Computed values

r2SCAN meta-GGA run on quartz-type GeO₂, vacancy–fluorine complex (V(O)–F(O)), in the q = -1 charge state (remark: the vacancy's electrons may be shared out unevenly) finished: Bader charge of Ge (mean over 2 atoms 2.1 Å from the defect's centre) = 2.04 e, Bader charge of O (mean over 2 atoms 2.6 Å from the defect's centre) = -1.25 e, Bader charge of O (mean over 2 atoms 2.8 Å from the defect's centre) = -1.26 e, Bader charge of Ge (mean over 2 atoms 2.8 Å from the defect's centre) = 1.85 e, Bader charge of O (mean over 2 atoms 3.1 Å from the defect's centre) = -1.26 e, Bader charge of O (mean over 2 atoms 3.9 Å from the defect's centre) = -1.27 e
r2SCAN meta-GGA run on diamond-cubic Ge, tin–antimony complex (Sn(Ge)–Sb(Ge)), at the measured lattice, charge +1, atom: Ge with 3 Ge at 2.44 to 2.45 Å and 1 Sb at 2.61 Å, 2.6 Å from the defect finished: Bader charge of Ge (ground state) = 0.00 e, change in the Bader charge of Ge (from the perfect crystal) = 0.00 e
r2SCAN meta-GGA run on TaN (space group P6̄2m), germanium diffusing by the vacancy mechanism, Ta-site substitutional–vacancy pair, vacancy also on the Ta site (remark: a structure wasn't relaxed in its final electronic state) finished: Bader charge of Ge (at the transition state) = 0.96 e, magnetic moment of Ge (at the transition state) = 0 μB, relaxation volume (at the transition state) = 5.3 Å³, shortest Ge-N distance (at the transition state) = 1.90 Å
r2SCAN meta-GGA run on 4H-SiC, germanium–carbon complex (Ge(Si)–C(Si)), 4H polytype, charge 0, on the Si site with 4 C at 1.89 to 1.90 Å and the Si site with 4 C at 1.88 to 1.89 Å, atom: Ge with 4 C at 1.94 to 2.00 Å, part of the defect finished: Bader charge of Ge (ground state) = 1.46 e